First-principles data

[PBE+D3(BJ)] trigonal Bi3Te2S (#164) (remark: without LO-TO splitting): highest-frequency Γ mode without LO–TO splitting = 208 cm^-1
[GGA-PBEsol] orthorhombic ScCrH2 (#47) (remark: without LO-TO splitting): highest-frequency Γ mode without LO–TO splitting = 1459 cm^-1
[PET-OMat-S (machine-learned potential)] cubic CeMg (#221), +2.4% axial strain along [001] at fixed cross-section (remark: without LO-TO splitting): highest-frequency Γ mode without LO–TO splitting = 210 cm^-1
[MACE-MPA-0 (machine-learned potential)] TaAlB4 (Pmmm) (remark: without LO-TO splitting): highest-frequency Γ mode without LO–TO splitting = 815 cm^-1
[SevenNet-l3i5 (machine-learned potential)] hexagonal Cs3NbAl2C3 (#189) (remark: without LO-TO splitting): highest-frequency Γ mode without LO–TO splitting = 740 cm^-1
[GFN1-xTB (tight binding)] Ti3InN4 (Pm-3m) (remark: without LO-TO splitting): highest-frequency Γ mode without LO–TO splitting = 727 cm^-1
[PET-OMat-S (machine-learned potential)] tetragonal SnPb2CGe2 (#119) (remark: without LO-TO splitting): highest-frequency Γ mode without LO–TO splitting = 394 cm^-1
[GGA-PBE] tetragonal lithium zinc thiophosphate (#82), P = 2 GPa (remark: without LO-TO splitting): highest-frequency Γ mode without LO–TO splitting = 541 cm^-1
[optB88-vdW] tetragonal Mg4STe3 (#115), biaxially strained by +1.5% in the (001) plane (remark: without LO-TO splitting): highest-frequency Γ mode without LO–TO splitting = 313 cm^-1
[GGA-PBE] cubic carbon (#227) (remark: without LO-TO splitting): highest-frequency Γ mode without LO–TO splitting = 1301 cm^-1 [experiment: highest zone-centre phonon = 1332 cm⁻¹ (diamond, single crystal, Raman)]
[SevenNet-0 (machine-learned potential)] tetragonal Sr3ZrIrO7 (#107) (remark: without LO-TO splitting): highest-frequency Γ mode without LO–TO splitting = 682 cm^-1
[GFN1-xTB (tight binding)] PtCo3Si4 (R3) (remark: without LO-TO splitting): highest-frequency Γ mode without LO–TO splitting = 391 cm^-1